Simulation summary

| Crystal | Symmetry | Method | Result |
|---|---|---|---|
| orthorhombic CsCaICl<sub>2</sub> | Cmcm | r²SCAN+rVV10 | separation ΔE between the top valence band and the next lower band at the hole band edge 0.12 eV; minimum energy separation to the next conduction band for states near the CBM 0.08 eV; closest approach in energy of the top valence band to the next lower band around the VBM 0.00 eV; energy of the lowest opposite-spin conduction state above the conduction band minimum 0.00 eV; absolute VBM offset between spin channels 0.00 eV; average effective mass of the heavier carrier 1.09 m0 |
| tetragonal TlPb<sub>2</sub>Ta<sub>3</sub>O<sub>10</sub> | P4/mmm | DFT-r2SCAN | separation ΔE between the top valence band and the next lower band at the hole band edge 0.21 eV; minimum energy separation to the next conduction band for states near the CBM 0.20 eV; closest approach in energy of the top valence band to the next lower band around the VBM 0.13 eV; energy of the lowest opposite-spin conduction state above the conduction band minimum 0.00 eV; absolute VBM offset between spin channels 0.00 eV |
| orthorhombic ordered TlI<sub>0.5</sub>Br<sub>0.5</sub> | Pmma | r²SCAN+rVV10 | separation ΔE between the top valence band and the next lower band at the hole band edge 0.08 eV; minimum energy separation to the next conduction band for states near the CBM 0.34 eV; closest approach in energy of the top valence band to the next lower band around the VBM 0.00 eV; avg. intralayer hole eff. mass 0.35 m0 |
| tetragonal Ac<sub>2</sub>Th<sub>2</sub>O<sub>6</sub>Te | I4/mmm | DFT-r2SCAN | separation ΔE between the top valence band and the next lower band at the hole band edge 1.35 eV; minimum energy separation to the next conduction band for states near the CBM 0.44 eV; closest approach in energy of the top valence band to the next lower band around the VBM 0.00 eV; energy of the lowest opposite-spin conduction state above the conduction band minimum 0.00 eV; absolute VBM offset between spin channels 0.00 eV |
| orthorhombic ScOBr | Pmmn | DFT-r2SCAN | separation ΔE between the top valence band and the next lower band at the hole band edge 0.05 eV; closest approach in energy of the top valence band to the next lower band around the VBM 0.00 eV |
| ZnGa2O4 | Imma | DFT-r2SCAN | separation ΔE between the top valence band and the next lower band at the hole band edge 0.20 eV; minimum energy separation to the next conduction band for states near the CBM 2.76 eV; closest approach in energy of the top valence band to the next lower band around the VBM 0.13 eV |
| Sr2FeO3 | Immm | DFT-r2SCAN | separation ΔE between the top valence band and the next lower band at the hole band edge 1.00 eV |
| orthorhombic NaCuZrS<sub>3</sub> | Cmcm | DFT-r2SCAN | separation ΔE between the top valence band and the next lower band at the hole band edge 0.27 eV; minimum energy separation to the next conduction band for states near the CBM 0.00 eV; closest approach in energy of the top valence band to the next lower band around the VBM 0.21 eV; average effective mass of the heavier carrier 0.82 m0 |
| trigonal GaAsCl | P-3m1 | r²SCAN+rVV10 | separation ΔE between the top valence band and the next lower band at the hole band edge 0.00 eV; minimum energy separation to the next conduction band for states near the CBM 0.67 eV; closest approach in energy of the top valence band to the next lower band around the VBM 0.00 eV; electron effective mass averaged in the layer plane 0.11 m0 |
| tetragonal SrCaTiO<sub>4</sub> | I4mm | DFT-r2SCAN | separation ΔE between the top valence band and the next lower band at the hole band edge 0.31 eV; minimum energy separation to the next conduction band for states near the CBM 0.76 eV; closest approach in energy of the top valence band to the next lower band around the VBM 0.19 eV; energy of the lowest opposite-spin conduction state above the conduction band minimum 0.00 eV; absolute VBM offset between spin channels 0.00 eV |
| tetragonal Ca<sub>4</sub>SnS<sub>5</sub> | I4/mmm | a calculation of effective masses (r²SCAN on HSE06's structure, without spin-orbit coupling) | separation ΔE between the top valence band and the next lower band at the hole band edge 2.90 eV; minimum energy separation to the next conduction band for states near the CBM 0.89 eV; closest approach in energy of the top valence band to the next lower band around the VBM 2.81 eV; mean m* of the heavier charge carrier (r²SCAN) 0.16 m0 |
| MgAl2S4 | P63mc | r²SCAN+rVV10 | separation ΔE between the top valence band and the next lower band at the hole band edge 0.00 eV; minimum energy separation to the next conduction band for states near the CBM 0.00 eV; closest approach in energy of the top valence band to the next lower band around the VBM 0.00 eV; avg. intralayer hole eff. mass 1.58 m0 |
| rhombohedral CsGeAs<sub>3</sub>O<sub>6</sub> | R3m | DFT-r2SCAN | separation ΔE between the top valence band and the next lower band at the hole band edge 0.39 eV; minimum energy separation to the next conduction band for states near the CBM 0.77 eV; closest approach in energy of the top valence band to the next lower band around the VBM 0.39 eV; energy of the lowest opposite-spin conduction state above the conduction band minimum 0.00 eV; absolute VBM offset between spin channels 0.00 eV; average effective mass of the heavier carrier 10.71 m0 |
| trigonal Cd<sub>2</sub>SeCl<sub>2</sub> | P-3m1 | r²SCAN+rVV10 | separation ΔE between the top valence band and the next lower band at the hole band edge 0.00 eV; minimum energy separation to the next conduction band for states near the CBM 2.93 eV; closest approach in energy of the top valence band to the next lower band around the VBM 0.00 eV; energy of the lowest opposite-spin conduction state above the conduction band minimum 0.00 eV; absolute VBM offset between spin channels 0.00 eV; electron effective mass averaged in the layer plane 0.27 m0 |
| TlFeS2 | I-4m2 | r²SCAN+rVV10 | separation ΔE between the top valence band and the next lower band at the hole band edge 0.36 eV; minimum energy separation to the next conduction band for states near the CBM 0.13 eV; closest approach in energy of the top valence band to the next lower band around the VBM 0.26 eV |
| orthorhombic TaO<sub>2</sub>I | Cmcm | DFT-r2SCAN | separation ΔE between the top valence band and the next lower band at the hole band edge 0.31 eV; minimum energy separation to the next conduction band for states near the CBM 0.29 eV; closest approach in energy of the top valence band to the next lower band around the VBM 0.00 eV; r²SCAN mean in-plane hole mass 0.68 m0 |